Calculated properties

Within revPBE0, monoclinic Sn2InAlBa4As2 [No. 6] (remark: doubtful: it includes the strain energy of another functional's geometry) is found to have an energy of mixing from Ba2AlSnAs and Ba2InSnAs in the P21/m structure of 3.607 meV/atom.